First-principles data

Calculations on Al2BiSb (space group P-4m2) with DFT (PBE) yield a density of 5.043 g/cm³, a mean distance to the nearest neighbour of 2.728 Å, a lattice constant a of 4.478 Å, a lattice constant c of 6.316 Å and a mean distance from the Bi site to its 4 nearest neighbours of 2.764 Å.